Calculated properties

We ran PBE+D3 on MgNa2Sn (#194) (uniaxial strain ∥ [0001]: +2%) and found that its computed electronic band gap is 0.00 eV.
When AlO3Y (#156) is calculated with DFT-PBE, the effective mass of electrons is 0.39 m₀.